Simulation summary

* first intermediate in the aqueous cleavage of the Si-N bond of Si(NHSiH3)(OH)2-NHSiH3 (a cluster model of silicon nitride) by HF with H3O⁺, 3 further explicit waters, etchant at 1 mol/L, its parts already together, associative path; at this point: adduct: B3LYP-D4/C-PCM Si–N distance to the leaving group 1.721 angstrom, silicon–fluorine distance in the new bond 1.733 angstrom, angle between the newly bound group and the leaving group at the reaction center 91 deg